Simulation summary

Q: What does r²SCAN give for fcc Cu Σ3(112)[1-10] symmetrical tilt grain boundary with Fe solute (solute on the Cu site 2.5 Å away from the interface plane, boundary area of 0.63 nm² per solute atom) (remark: this method missed its lab check)?
A: The solute segregation energy, referenced to a substitutional site in bulk Cu (negative values favour segregation) is 0.00 eV.